Calculated properties

According to HSE06, Y3In3Se2S4 [P1] has a calculated minimum vertical band gap of 1.555 eV.
At the GGA-PBEsol level, rhombohedral BaGe7P12 [R-3] shows a B_0 of 46 GPa.
At the CHGNet 0.3.0 (machine-learned potential) level, Mg4HgPbSe4Te2 [Cm] (+1.5% biaxial strain in the (010) plane) shows a V/N of 31.4 Å3/atom.
At the PET-OMAD-S (machine-learned potential) level, trigonal Sn3Se2Te [P-3m1] (initially P3m1) (remark: doubtful: it includes the strain energy of another functional's geometry) shows a heat of formation of -0.39 eV per atom.
At the GGA-PBEsol level, orthorhombic La2CoO4 [Cmce] (ferromagnetic) shows a net magnetization of 0.23 μB/atom.
According to PET-OMat-S (machine-learned potential), orthorhombic W2Co3PtNi2 [Pmm2] (uniaxial [001] strain of +0.75%) has a strain energy E_s of 0.536 meV/atom and a σ (uniaxial, tension positive) of 1.756 GPa.
According to HSE06, orthorhombic MnBAsO [Pmc21] (pressure: 3 GPa) has a net magnetization of 0.04 μB/atom.
According to HSE06, tetragonal Ti2Fe2Ir2SnAl [P-4m2] (uniaxial [110] strain of -3%) has a density of electronic states g(E) within roughly 0.2 eV on either side of the Fermi level of 0.115 states/eV per atom, a spin polarization P close to the Fermi level of 87.44 %, a highest spin magnetic moment among all atomic sites of 1.071 μB and a σ (uniaxial, tension positive) of -9.650 GPa.